We ran DFT-PBEsol on Cr$_2$ZnTeSe$_3$ (R$\bar{3}$m) and found that its calculated band gap is 0.00 eV.
When PtNa$_2$Se$_2$ (C2/m) is calculated with r2SCAN+rVV10, the volume per atom is 22.6 Å³ per atom.
We ran DFT-HSE06 on CaCO2(SO4) (C2) and found that its net magnetic moment μ is 0.00 Bohr magnetons per atom.
When Pt$_2$CoFe (I4/mmm) is calculated with r2SCAN+rVV10, the net magnetic moment μ is 1.49 Bohr magnetons per atom.
When ZnHgS$_2$ (I$\bar{4}$2d) is calculated with DFT-r2SCAN, the O$_2$ mass uptake (step 1) is 19.4 %.
We ran DFT-r2SCAN on GeN2H2 (Fdd2) and found that its net magnetic moment μ is 0.00 Bohr magnetons per atom.
We ran DFT-r2SCAN on AlMgLiH$_6$ (P321) and found that its ρ is 1.35 g/cc, its energy relative to competing phases is -12 meV atom⁻¹ and its E$_{coh}$ is 2.57 eV per atom.
When LiOH·H$_2$O (Pm) is calculated with DFT-HSE06, the calculated min. direct gap is 6.84 eV.
When HgBa$_2$As$_2$ (I4/mmm) is calculated with r2SCAN+rVV10, the heat of formation is -1.02 eV per atom.
We ran DFT-r2SCAN on BiTl$_2$F$_5$ (Cmcm) and found that its volume per atom is 18.8 Å³ per atom.
When Cu$_2$YLuTe$_4$ (P2/m) is calculated with DFT-HSE06, the calculated band gap is 0.64 eV.
We ran DFT-r2SCAN on TlHgSr (P6$_3$mc) and found that its heat of formation is -0.49 eV per atom.